1. anatase TiO2 (I41/amd) with Hf on 3.12% of the Ti sites (9.1×10²⁰ cm⁻³), periodic array of neutral dopants, at the undoped r2SCAN lattice, site symmetry -42m: r²SCAN (remark: not checked against measurements) mean bond distance between the hafnium atom and its first neighbours 2.035 Å, distance from Hf to its closest neighboring atom 2.011 Å, largest first-shell Hf–neighbor separation 2.084 Å, Hf off-centering distance 0.00 Å, avg. NN bond length of the replaced host atom (undoped) 1.951 Å